Simulation summary

compound, space group, case, functional, result
Hf2Ge, I4/mcm, -2% biaxial strain in the (001) plane, r2SCAN meta-GGA, lowest optical phonon at the zone centre (negative if imaginary) 96.69 cm⁻¹
tetragonal CdRb₂GeS₄, I-4, fixed K₂CdGeS₄ cell, r2SCAN meta-GGA, lowest optical phonon at the zone centre (negative if imaginary) 44.59 cm⁻¹; mean electronic relative permittivity 4.271; long-wavelength refractive index (mean over directions) 2.067; birefringence (extraordinary less ordinary index) -0.105
rhombohedral AlBiSe₃, R3m, -, PET-OMAD-S+D3(BJ) (machine-learned potential), lowest optical phonon at the zone centre (negative if imaginary) 54.75 cm⁻¹
tetragonal Au₂Pb₅O₈, I4/mmm, fixed Ba₅Au₂O₈ cell, r2SCAN meta-GGA, lowest optical phonon at the zone centre (negative if imaginary) -69.29 cm⁻¹